DFT results

Calculations on K2TaSbO6 in C2/m with PET-MAD, harmonic (on a structure that the potential relaxed and DFT didn't) yield a lowest zone-center optical phonon frequency (MLIP, imaginary shown as negative) of 68 cm⁻¹, a ML-potential frequency of the top Gamma-point phonon excluding the LO shift of 885 cm⁻¹, a MLIP-predicted frequency of the softest cell-doubling mode (negative for an unstable mode) of 23 cm⁻¹, a most negative phonon frequency (MLIP, 0 if no imaginary modes) of 0 cm⁻¹, a highest phonon frequency from a machine-learned interatomic potential of 904 cm⁻¹ and a ⟨ω_ph⟩ (ML potential) of 337 cm⁻¹.
Calculations on Li2Al2SeSCl4 in C2 with a learned potential, harmonic, on a structure that the potential relaxed and DFT didn't yield a lowest zone-center optical phonon frequency (MLIP, imaginary shown as negative) of 74 cm⁻¹, a ML-potential frequency of the top Gamma-point phonon excluding the LO shift of 497 cm⁻¹, a MLIP-predicted frequency of the softest cell-doubling mode (negative for an unstable mode) of 34 cm⁻¹, a most negative phonon frequency (MLIP, 0 if no imaginary modes) of 0 cm⁻¹, a highest phonon frequency from a machine-learned interatomic potential of 521 cm⁻¹ and a ⟨ω_ph⟩ (ML potential) of 238 cm⁻¹.
Calculations on K3TaSe6 in P1 with PET-MAD, harmonic (on a structure that the potential relaxed and DFT didn't) yield a lowest zone-center optical phonon frequency (MLIP, imaginary shown as negative) of 16 cm⁻¹, a ML-potential frequency of the top Gamma-point phonon excluding the LO shift of 295 cm⁻¹, a MLIP-predicted frequency of the softest cell-doubling mode (negative for an unstable mode) of 3 cm⁻¹, a most negative phonon frequency (MLIP, 0 if no imaginary modes) of 0 cm⁻¹, a highest phonon frequency from a machine-learned interatomic potential of 297 cm⁻¹ and a ⟨ω_ph⟩ (ML potential) of 119 cm⁻¹.
With PET-OMat, harmonic, on a structure that the potential relaxed and DFT didn't, we obtain for Li3MgCo4O8 in R-3m a lowest zone-center optical phonon frequency (MLIP, imaginary shown as negative) of 175 cm⁻¹, a ML-potential frequency of the top Gamma-point phonon excluding the LO shift of 561 cm⁻¹, a MLIP-predicted frequency of the softest cell-doubling mode (negative for an unstable mode) of 81 cm⁻¹, a most negative phonon frequency (MLIP, 0 if no imaginary modes) of 0 cm⁻¹, a highest phonon frequency from a machine-learned interatomic potential of 607 cm⁻¹ and a ⟨ω_ph⟩ (ML potential) of 371 cm⁻¹.
Calculations on BaSb₂O₄ in Pccn with a learned potential, harmonic, on a structure that the potential relaxed and DFT didn't yield a lowest zone-center optical phonon frequency (MLIP, imaginary shown as negative) of 11 cm⁻¹, a ML-potential frequency of the top Gamma-point phonon excluding the LO shift of 650 cm⁻¹, a MLIP-predicted frequency of the softest cell-doubling mode (negative for an unstable mode) of 23 cm⁻¹, a most negative phonon frequency (MLIP, 0 if no imaginary modes) of 0 cm⁻¹, a highest phonon frequency from a machine-learned interatomic potential of 663 cm⁻¹ and a ⟨ω_ph⟩ (ML potential) of 277 cm⁻¹.
Calculations on BaReO₃Cl₃ in P31c with a learned potential, harmonic, on a structure that the potential relaxed and DFT didn't yield a lowest zone-center optical phonon frequency (MLIP, imaginary shown as negative) of 36 cm⁻¹, a ML-potential frequency of the top Gamma-point phonon excluding the LO shift of 962 cm⁻¹, a MLIP-predicted frequency of the softest cell-doubling mode (negative for an unstable mode) of 18 cm⁻¹, a most negative phonon frequency (MLIP, 0 if no imaginary modes) of 0 cm⁻¹, a highest phonon frequency from a machine-learned interatomic potential of 962 cm⁻¹ and a ⟨ω_ph⟩ (ML potential) of 279 cm⁻¹.
With a learned potential, harmonic, on a structure that the potential relaxed and DFT didn't, we obtain for BaMg₂P₂ in I4/mmm (element: Ba) a lowest zone-center optical phonon frequency (MLIP, imaginary shown as negative) of 67 cm⁻¹, a ML-potential frequency of the top Gamma-point phonon excluding the LO shift of 357 cm⁻¹, a MLIP-predicted frequency of the softest cell-doubling mode (negative for an unstable mode) of 36 cm⁻¹, a most negative phonon frequency (MLIP, 0 if no imaginary modes) of 0 cm⁻¹, a highest phonon frequency from a machine-learned interatomic potential of 396 cm⁻¹ and a ⟨ω_ph⟩ (ML potential) of 213 cm⁻¹.
Calculations on KPdNO5 in P3 with a learned potential, harmonic, on a structure that the potential relaxed and DFT didn't yield a lowest zone-center optical phonon frequency (MLIP, imaginary shown as negative) of 17 cm⁻¹, a MLIP-predicted frequency of the softest cell-doubling mode (negative for an unstable mode) of 9 cm⁻¹, a most negative phonon frequency (MLIP, 0 if no imaginary modes) of 0 cm⁻¹, a ⟨ω_ph⟩ (ML potential) of 468 cm⁻¹, a MLIP ratio of the top to the bottom of the first phonon gap (1 if gapless) of 1.21 and a MLIP zero-point energy E_ZPE of 87.0 meV atom⁻¹.
With PET-MAD, harmonic (on a structure that the potential relaxed and DFT didn't), we obtain for caesium zirconium chloride in Fm3̄m a lowest zone-center optical phonon frequency (MLIP, imaginary shown as negative) of 45 cm⁻¹, a ML-potential frequency of the top Gamma-point phonon excluding the LO shift of 318 cm⁻¹, a MLIP-predicted frequency of the softest cell-doubling mode (negative for an unstable mode) of 22 cm⁻¹, a most negative phonon frequency (MLIP, 0 if no imaginary modes) of 0 cm⁻¹, a highest phonon frequency from a machine-learned interatomic potential of 338 cm⁻¹ and a ⟨ω_ph⟩ (ML potential) of 133 cm⁻¹.
Calculations on indium selenide iodide in P3m1 with a learned potential, harmonic, on a structure that the potential relaxed and DFT didn't yield a lowest zone-center optical phonon frequency (MLIP, imaginary shown as negative) of 39 cm⁻¹, a ML-potential frequency of the top Gamma-point phonon excluding the LO shift of 197 cm⁻¹, a MLIP-predicted frequency of the softest cell-doubling mode (negative for an unstable mode) of 17 cm⁻¹, a most negative phonon frequency (MLIP, 0 if no imaginary modes) of 0 cm⁻¹, a highest phonon frequency from a machine-learned interatomic potential of 223 cm⁻¹ and a ⟨ω_ph⟩ (ML potential) of 112 cm⁻¹.
With a learned potential, harmonic, on a structure that the potential relaxed and DFT didn't, we obtain for Cu₃BeI₅ in P1 a lowest zone-center optical phonon frequency (MLIP, imaginary shown as negative) of 32 cm⁻¹, a ML-potential frequency of the top Gamma-point phonon excluding the LO shift of 464 cm⁻¹, a MLIP-predicted frequency of the softest cell-doubling mode (negative for an unstable mode) of 18 cm⁻¹, a most negative phonon frequency (MLIP, 0 if no imaginary modes) of 0 cm⁻¹, a highest phonon frequency from a machine-learned interatomic potential of 471 cm⁻¹ and a ⟨ω_ph⟩ (ML potential) of 135 cm⁻¹.
Experiment gives MoO3 (Pnma) a highest zone-centre phonon of 996 cm⁻¹ (298 K, b_u Mo-O1 stretch, infrared spectroscopy). Calculations on MoO3 in Ama2 with a learned potential, harmonic, on a structure that the potential relaxed and DFT didn't yield a lowest zone-center optical phonon frequency (MLIP, imaginary shown as negative) of 102 cm⁻¹, a ML-potential frequency of the top Gamma-point phonon excluding the LO shift of 1022 cm⁻¹, a MLIP-predicted frequency of the softest cell-doubling mode (negative for an unstable mode) of 47 cm⁻¹, a most negative phonon frequency (MLIP, 0 if no imaginary modes) of 0 cm⁻¹, a highest phonon frequency from a machine-learned interatomic potential of 1033 cm⁻¹ and a ⟨ω_ph⟩ (ML potential) of 415 cm⁻¹.
Calculations on LiAg₂BaTe₄ in I4mm with PET-MAD, harmonic (on a structure that the potential relaxed and DFT didn't) yield a lowest zone-center optical phonon frequency (MLIP, imaginary shown as negative) of -63 cm⁻¹, a ML-potential frequency of the top Gamma-point phonon excluding the LO shift of 132 cm⁻¹, a MLIP-predicted frequency of the softest cell-doubling mode (negative for an unstable mode) of -63 cm⁻¹, a most negative phonon frequency (MLIP, 0 if no imaginary modes) of -63 cm⁻¹ and a highest phonon frequency from a machine-learned interatomic potential of 144 cm⁻¹.
Calculations on Mg₂B₃H₁₃ in C2 with a learned potential, harmonic, on a structure that the potential relaxed and DFT didn't yield a lowest zone-center optical phonon frequency (MLIP, imaginary shown as negative) of 44 cm⁻¹, a ML-potential frequency of the top Gamma-point phonon excluding the LO shift of 2478 cm⁻¹, a MLIP-predicted frequency of the softest cell-doubling mode (negative for an unstable mode) of 16 cm⁻¹, a most negative phonon frequency (MLIP, 0 if no imaginary modes) of 0 cm⁻¹, a highest phonon frequency from a machine-learned interatomic potential of 2480 cm⁻¹ and a ⟨ω_ph⟩ (ML potential) of 1076 cm⁻¹.
With a learned potential, harmonic, on a structure that the potential relaxed and DFT didn't, we obtain for cesium tetrafluoroaurate(III) in I4/mcm a lowest zone-center optical phonon frequency (MLIP, imaginary shown as negative) of -23 cm⁻¹, a ML-potential frequency of the top Gamma-point phonon excluding the LO shift of 609 cm⁻¹, a MLIP-predicted frequency of the softest cell-doubling mode (negative for an unstable mode) of -24 cm⁻¹, a most negative phonon frequency (MLIP, 0 if no imaginary modes) of -24 cm⁻¹ and a highest phonon frequency from a machine-learned interatomic potential of 654 cm⁻¹.
With a learned potential, harmonic, on a structure that the potential relaxed and DFT didn't, we obtain for K2BaCaAs2 in P-6m2 a lowest zone-center optical phonon frequency (MLIP, imaginary shown as negative) of 21 cm⁻¹, a ML-potential frequency of the top Gamma-point phonon excluding the LO shift of 168 cm⁻¹, a MLIP-predicted frequency of the softest cell-doubling mode (negative for an unstable mode) of -51 cm⁻¹, a most negative phonon frequency (MLIP, 0 if no imaginary modes) of -51 cm⁻¹ and a highest phonon frequency from a machine-learned interatomic potential of 197 cm⁻¹.